Q: What does r2SCAN meta-GGA give for a (100)-oriented surface of tetragonal ZnPt2SrGe (I-4m2) (6.5-Å-thick slab)?
A: The mean distance to the nearest neighbour is 2.632 Å, the distance between the film's outermost nuclei is 4.458 Å and the shortest distance between two atoms is 2.404 Å.

Q: What does r2SCAN meta-GGA give for the (010) surface of YAgSi (Pnma) (8.3 Å film)?
A: The work function is 3.80 eV.

Task: estimate the vdW-DF2 result for a sheet of Ga2In2Se3Te (remark: doubtful).
Answer: ionization energy 6.20 eV

Q: What does DFT (PBEsol) give for a (101)-oriented surface of tetragonal Hf4GeSi (P4/mcc) (4.1-Å-thick slab)?
A: The work function is 3.76 eV.

Task: estimate the DFT (PBEsol) result for Al (P31m) (remark: doubtful).
Answer: density of states within about 0.4 eV of the Fermi level 0.459 states/eV per atom

Task: estimate the r2SCAN meta-GGA result for a (110) film of ZrAu2 (about 10 Å thick, with Cd for the outermost Au).
Answer: work function 4.13 eV

Task: estimate the DFT (PBEsol) result for Sb substituting for V in Y2VO5 (C2/c) (1 in 4).
Answer: substitution energy 2.89 eV

Q: What does r2SCAN+D3(BJ) give for TaW3S5Se3 (Pm)?
A: The lattice constant a is 5.641 Å, the lattice constant b is 3.257 Å and the lattice constant c is 12.60 Å.

Q: What does optPBE-vdW give for a (001) film of Y3AlSe2 (about 13 Å thick (on the ordered crystal's own axes), with La for the outermost Y) (remark: doubtful)?
A: The work function is 2.85 eV.

Task: estimate the r2SCAN0 result for a neutral Bi vacancy (6-fold site) in Ba3Sc2Bi4 (C2/m) (27-atom cell) (remark: doubtful: the run may have ended in a false, metastable or unconverged electronic or spin state).
Answer: calculated widest gap near the Fermi level 1.462 eV, calculated gap between filled and empty levels 1.462 eV, net spin moment of the cell 1 μB and largest spin moment on one atom 0.522 μB

Task: estimate the HSE06 hybrid DFT result for a neutral missing copper atom (VCu) (10-fold site) in monoclinic Cu12Sr (C2/m) (Cu-rich limit, 26-atom supercell) (remark: doubtful: it includes the strain energy of another functional's geometry).
Answer: defect formation energy 0.87 eV

Q: What does DFT (PBEsol) give for a (110)-oriented surface of cubic InTi3 (Fm-3m) (6.9-Å-thick slab) (remark: doubtful: the cell's symmetry or starting geometry may have kept it from a lower structure)?
A: The work function is 4.29 eV.